Computed values

Formula; Symmetry; Case; Functional; Remark; Result
bare tetragonal SrTiO3(001), SrO-ended; -; etch step F2(g) → 2 F (each on 2 Sr) (F2 breaking its F-F bond), 1.21 nm² cell; r2SCAN+rVV10; not checked against measurements; reaction energy referenced to the separated reactants -4.60 eV
monoclinic hafnia; No. 14; pair made of a substitutional Sr impurity at the Hf site and a substitutional Sn impurity at the Hf site, charge -1, spin 1/2, about C1 symmetry, nucleus: O with 1 Sn at 1.99 Å, 1 Hf at 2.08 Å, 1 O at 2.12 Å and 1 Sr at 2.44 Å, 2.12 Å from the atom with the most spin; HSE; this charge is never the stable one; "¹⁷O isotropic hyperfine coupling constant -56.6 MHz; anisotropic ¹⁷O hyperfine coupling constant b (A∥ = a + 2b) -73.9 MHz; ¹⁷O quadrupolar coupling constant C_Q 6.76 MHz; EFG asymmetry parameter η 0.75; net spin within the atom's Voronoi cell 0.450 electrons; integrated s spin density inside the atomic PAW sphere 0.010 electrons"
interstitial oxygen in amorphous indium gallium zinc oxide (In:Ga:Zn = 1:1:4); -; site that relaxes to a peroxide ion in charge state 0, with one O bonded to Zn at 2.00 Å and In at 2.20 Å and the second O to two Zn at 1.97 and 1.99 Å, E_F = E_CBM, μ referenced to ½O₂; r²SCAN; "a learned potential made the glass; not checked against measurements, and a related check on crystals missed; a single hole may be bound too weakly; one site in one model; includes a lasting rearrangement of the glass; a lower form of another sort isn't counted"; formation energy of the defect in the -1 charge state -0.13 eV
low-density a-InGaZnO₄ (4.75 g/cm³) with interstitial H; -; independent structural model 4 with 168 atoms; HSE06 (relaxed in HSE06) + transition-state theory with r2SCAN prefactors; "a learned potential made the glass; the activation energy is too high, to judge by measurements"; "log10 D_eff [cm²/s] (T = 100 °C, E_F = CBM, trapping at q = -1) -16.0; log10 D_eff [cm²/s] (T = 200 °C, E_F = CBM, trapping at q = -1) -13.0; log10 D_eff [cm²/s] (T = 300 °C, E_F = CBM, trapping at q = -1) -11.0; log10 D_eff [cm²/s] (T = 400 °C, E_F = CBM, trapping at q = -1) -9.7"
clean 2×1-reconstructed Si(001) surface; -; "band of the rock of SiH2 bonded to Cl and Si (mixed with the motion of the slab's own bonds; one mode per cell) at the reacting site after the step SiH3Cl(g) → SiH2Cl* + H* (at the two atoms of one dimer (bare Si and bare Si)), computational cell 2.4 nm² in area"; r2SCAN+rVV10; "not checked against measurements; the product may have lower forms"; per-cell infrared absorption intensity for light polarized normal to the surface 2.2 km/mol
amorphous In-Ga oxide (In:Ga = 2:1); -; "In atom (neighbours O at 2.20, 2.22, 2.29, 2.31 and 2.38 Å; H at 1.90 Å; nearest metal Ga at 3.31 Å; 1.9 Å from the defect) at an O vacancy holding one H (charge +1; as H on metal; the missing O was bonded to 4 In; nearest metals In at 2.2 Å, In at 2.2 Å, In at 2.4 Å, In at 2.6 Å and In at 3.6 Å)"; HSE06 on r2SCAN geometries; "such values missed their lab check, which had only other elements; a learned potential made the glass"; "nuclear quadrupole interaction constant C_Q(¹¹⁵In) -74 MHz; EFG asymmetry parameter η 0.86"
aqueous cleavage of the Si-O bond of SiF-O at a corner of the prism Si6O9, on the edge between its two triangles, whose other corners bear H (a cluster model of SiO2) by HF with H3O⁺; -; associative mechanism, 3 additional explicit waters, preformed etchant complex at 1 mol/L; PBE0-D3(BJ)/SMD//B3LYP-D4; this method missed its lab check; "ΔG(separated reactants → reactant complex) at 25 °C 33.2 kJ mol⁻¹; ΔG_TS1 referenced to the separate reactants (Si–F bond making and H transfer, T = 25 °C) 59.4 kJ mol⁻¹; Gibbs free energy of the intermediate (adduct) relative to the separated reactants at 25 °C 50.0 kJ mol⁻¹; ΔG(separated reactants → TS2) for Si–O bond cleavage with transfer of hydrogen at 25 °C 68.9 kJ mol⁻¹; Gibbs free energy of the product complex relative to the separated reactants at 25 °C 21.2 kJ mol⁻¹"
gas-phase ion-pair formation e⁻ + Cr(CO)4(NCMe) → Cr(CO)4⁻ + MeCN⁺ + e⁻; -; NCMe: acetonitrile; ωB97M-V//ωB97X-D3(BJ); not checked against measurements; minimum energy thermochemically required for the reaction at 0 K 11.65 eV
Re (rhenium); No. 194; vacancy-assisted Cr migration, replacing rhenium, with a rhenium-site vacancy as its partner; RPBE on r2SCAN geometries; -; Cr magnetic moment at the saddle point 0 μB
bare (111)-oriented aluminum surface; -; N atom (bonded to 2 C and Si) of intact adsorbed SiMe2(NMe2)2, θ = 0.91 nm⁻²; r2SCAN ΔSCF on r2SCAN+rVV10 geometries; not checked against measurements; initial-state part of the N 1s shift (relative to N bonded to 2 C and Si in gaseous SiMe2(NMe2)2, after adding the adsorbate-free surface's work function) 1.69 eV
polar orthorhombic (Pca21) Hf0.5Zr0.5O2 with Y on 6.25% of the cation sites and W on 3.12% of the cation sites; -; stress-free, one quasi-random Zr15Hf14Y2WO64 cell, uniform polarization reversal through the tetragonal structure; r2SCAN+rVV10; -; "volume per cation at the transition state 34.00 Å³; calculated bandgap energy (at the transition state) 3.25 eV"
tetragonal P42/nmc Hf₀.₅Zr₀.₅O₂ with Al substituting 12.5% of the cation sites and charge-compensating vacancies on 3.12% of the O sites; -; film constrained in plane to the (111) net of the polar phase, biaxially strained by 0%, own lowest-energy orientation, alloy modeled by one Hf₁₄Zr₁₄Al₄O₆₂ SQS; HSE06 on r2SCAN+rVV10 geometries; "not checked against measurements; the polar phase is strongly distorted; a more distorted form of the stress-free polar phase is lower; the tetragonal cell is distorted, and is tetragonal only on average"; "HOMO energy relative to the polar Pca2_1 film, anion-aligned 0.01 eV; E_CBM − E_CBM(polar Pca21 film), aligned at the anions 0.53 eV"